First-principles data

formula, case, method, remark, result
diffusion of the interstitial H along the coincidence interface of Si-terminated CoSi2(111) with two sheets of graphene, "matched at 3:7 surface cells, rotated by 10.9°, graphene strained by 0.1% and 0.1%", r²SCAN+rVV10, the same calculation in r2SCAN missed its lab check; an idealized interface, "migration barrier Em, [-101] direction 0.65 eV; migration barrier Em, [1-21] direction 0.65 eV; migration barrier along the easiest direction, referenced to bulk 0.43 eV; migration barrier in the easiest direction minus the bulk's, plus the segregation energy -1.00 eV"
elementary step *N2H4 → *NH2NH + *H on Ru(0001) in the presence of 1.9 adsorbed MeCp per nm², 1.59 nm² cell, optB88-vdW//rev-vdW-DF2, the same calculation in rev-vdW-DF2 missed its lab check on clean surfaces' barriers; any barrier to entering the layer is left out, "apparent activation barrier, referenced to the gas-phase reactant -0.40 eV"
zircon (ZrSiO4), "La_Zr, charge 0, spin 1/2, about C1 symmetry, nucleus: O with 1 Si at 1.64 Å and 2 Zr at 2.14 to 2.28 Å, 2.72 Å from the atom with the most spin", HSE06, the defect's images may have set the spin's place, ¹⁷O HFC principal value Aii (lowest in magnitude) -2.87 MHz; oxygen-17 hyperfine interaction tensor eigenvalue with the middle absolute value -2.93 MHz; largest-magnitude principal value of the ¹⁷O hyperfine tensor -9.44 MHz; core spin-polarisation contribution to A_iso(¹⁷O) 1.57 MHz
Ir(Me-amd)(CO)2 adsorbed on Ir(111) precovered with 6.2 CH3 per nm², "1.61 nm² cell, Me-amd: N,N'-dimethylacetamidinate", r²SCAN+rVV10//rev-vdW-DF2, the same calculation in rev-vdW-DF2 missed its lab check on clean surfaces, binding energy to the surface (negative if bound) -2.40 eV; ΔE_ads relative to the clean surface (positive = weaker adsorption) 1.56 eV
decomposition of CH3Br* into CH3* and Br* over the Mo/Si-terminated (110) facet of MoSi2 in its tetragonal phase, -, harmonic transition-state theory on optB88-vdW//rev-vdW-DF2, the same calculation in rev-vdW-DF2 missed its lab check on barriers, "lg(k_fwd/s⁻¹) at 200 °C 5.6; lg(k_fwd/s⁻¹) at 300 °C 6.9; lg(k_fwd/s⁻¹) at 400 °C 7.8; log10 of the reverse rate constant in s⁻¹ at 300 °C, per site at unit coverages -2.8; log10 of the reaction probability per gas-surface collision at 300 °C -1.2"
"cerium-doped Ga2O3 in the α (R-3c) phase (Ce on 6.25% of Ga sites, 2.6×10²¹ Ce atoms per cm³)", "periodic array of neutral dopants, at the undoped r2SCAN lattice, no spin-orbit coupling", r2SCAN, "not checked against measurements; the band is ill-defined, so it's taken as rigid; dopant states pin the Fermi level, so the carrier count is an estimate", Fermi level position above the CBM 0.491 eV
"ZrCl4 adsorbed on fluorinated α-Al2O3(0001), with 5.1 terminal F and 5.1 bridging F per nm²", "coverage 0.73 per nm², intact", r²SCAN+rVV10, -, "distortion energy of the surface on adsorption 1.58 eV; distortion energy of the adsorbate, E_dist,ads 1.06 eV; adsorbate-surface interaction energy relative to the deformed fragments -3.80 eV; dispersion component of the adsorption energy from the nonlocal correlation functional -0.37 eV; zero-point energy change upon adsorption (ΔZPE) 0.03 eV; largest harmonic wavenumber of the adsorbed species 435 cm^-1"
HfF4(100), "reaction Hf* + 4 F* + 2 NH3(g) → Hf vacancy + HfF2(NH2)2(g) + 2 HF(g) at a top Hf atom (originally bonded to 6 F), 1.52 nm² cell", rev-vdW-DF2//r²SCAN+rVV10, r2SCAN+rVV10 missed its lab check on which materials etch, overall ΔE per removed atom 5.02 eV
wurtzite gallium nitride, "Ca_Ga-Zn_Ga pair, charge -1, spin 1/2, about Cs symmetry, nucleus: Ca with 4 N at 2.21 to 2.26 Å, part of the defect, 2.23 Å from the atom with the most spin", HSE06, -, CQ(⁴³Ca) -2.67 MHz; quadrupolar asymmetry parameter ηQ 0.60; N↑ − N↓ in the atom's Voronoi cell 0.042 electrons; net s-electron spin within the atom's projector augmented-wave sphere 0.006 electrons; atomic p spin population ρp (PAW sphere) 0.011 electrons; integrated d spin density inside the atomic PAW sphere 0.027 electrons
amorphous indium gallium zinc oxide with an atomic ratio of In:Ga:Zn = 10:1:1, "O atom (bonded to 4 In at 2.15 to 2.24 Å), defect-free, quenched sample 7", r²SCAN with semicore states, such values missed their lab check; a learned potential made the glass, nuclear quadrupole coupling constant C_Q of ¹⁷O 1.40 MHz
amorphous In-Zn oxide (In:Zn = 2:1), "Zn atom (bonded to 4 O; 2.62 Å from the defect) at interstitial H (charge +1; as a hydroxyl; nearest metals In at 2.6 Å, Zn at 2.6 Å, In at 2.7 Å, In at 2.7 Å and In at 3.0 Å)", r2SCAN, "not checked against measurements; a learned potential made the glass; includes a lasting rearrangement of the glass; without the cell's charged background, about 0.2 eV higher per unit of positive charge; with the core hole its sign may differ", "Zn 1s binding energy shift in the initial-state approximation, relative to the Zn mean in the pristine film 0.63 eV; Zn 1s binding energy shift without final-state effects, relative to the same atom in the absence of the defect 0.12 eV"
"free-standing ZrO2 slab (parent phase: monoclinic P21/c, orientation: (-111), cation layers: 6)", "with 2 H2O taken up on each face, doped with 2 Gd for Zr and 1 O vacancy per 44 Å² cell, dopants in the outermost cation layer", r²SCAN+rVV10, not checked against measurements; sensitive to the arrangement of H; the k-mesh can miss a band edge; 4f levels left out, E_vac − E_VBM at the surface closest to the dopants 5.16 eV; ionization energy (IE) on the side opposite the dopants 6.63 eV; electron affinity of the surface near the dopants 0.95 eV; electron affinity of the far surface 2.41 eV; computed band gap (counting any surface states) 4.22 eV
"single rhodium adatom at an A-type step, with its square microfacet, on Os(0001)", -, RPBE, -, E(step foot) − E(terrace) -1.160 eV
cleavage of Si2Cl6* to 2 SiCl3* on Si-terminated NbSi2(10-12) at 6.5 CH3 nm⁻² precoverage, 1.53 nm² cell, rev-vdW-DF2, "this method missed its lab check on clean surfaces' barriers; the surface itself rearranges; the layer rearranges into a higher form than its reference, and a lower one may exist; may include a further rebuilding of the surface; further bonds break past the saddle", activation energy from the adsorbed reactant 1.76 eV
one N2 molecule on pristine freestanding 1L InSe, in its physisorption well, r²SCAN+rVV10, -, out-of-plane distance of the mass center from the middle plane of the sheet 5.95 Å; molecular-axis tilt from the membrane normal 82 °; Bader charge q of the molecule -0.01 e; d_min(N_mol–Se_sheet) 3.77 Å; N-N bond length in the molecule 1.099 Å; max. atomic displacement (sheet) 0.01 Å
(100) silicon with a 2×1 dimer reconstruction and every dimer atom singly H-terminated, "etch step (*Si)2(*SiH)Si• + CH3Cl(g) → (*Si)2(*SiH)SiCl + CH3(g) (the dangling bond taking Cl from CH3Cl), 1.18 nm² cell", HSE06-D3(BJ)//r²SCAN+rVV10 with a ωB97M-V cluster correction, r2SCAN+rVV10 missed its lab check on barriers; semilocal DFT tends to lower or remove radicals' barriers, "activation barrier relative to the adsorbed reactants 0.61 eV; energy of the transition state with respect to the infinitely separated reactants 0.35 eV; backward activation energy Ea,b (adsorbed products as reference) 0.97 eV; ΔE_overall (maximum of later-state minus earlier-state energy, incl. desorption) 0.61 eV"